TaPt3 [Pm-3m]
functional: DFT (r2SCAN)
density: 20.32 g/cm³
energy above competing phases: 200 meV/atom
cohesive energy: 6.82 eV/atom
states at Fermi level: 1.31 per eV per atom

CaNdNiTaO6 [P21]
functional: r2SCAN+U
density: 7.14 g/cm³
energy above competing phases: -12 meV/atom

Y4ZrAlSi2 [C2/m], without spin polarization
functional: DFT (r2SCAN)
density: 4.52 g/cm³
cohesive energy: 5.02 eV/atom
states at Fermi level: 0.728 per eV per atom

Sr10Ca2Ga4Al10O32Te [I-4]
functional: DFT (r2SCAN)
density: 3.75 g/cm³
energy above competing phases: 23 meV/atom
cohesive energy: 5.79 eV/atom